Formula; Symmetry; System; Theory; Remark; Result
CaPd2GeSi; P4/nmm; neutral palladium-site vacancy (5-fold site), 30-atom supercell, referenced to the pure elements; hybrid DFT (HSE06); doubtful: it includes the strain energy of another functional's geometry; energy of formation 1.9 eV
double perovskite MgLa2IrO6; -; -; DFT (r2SCAN); -; net magnetic moment μ 0.1 μB per atom
Sr2IrZn; R3m; neutral iridium on the zinc site, 28-atom supercell, referenced to the pure elements; DFT (r2SCAN); -; energy of formation 0.1 eV
TaMoN; R3m; -; DFT (PBEsol); -; "average DOS within approximately ±0.2 eV of the Fermi level 0.592 states/eV per atom; average Fermi velocity 4.069 10⁵ m/s; Hill shear modulus 83.86 GPa; modulus of elasticity (Hill average) 230.3 GPa; stiffness matrix element C11 410.2 GPa; stiffness matrix element C12 226.7 GPa"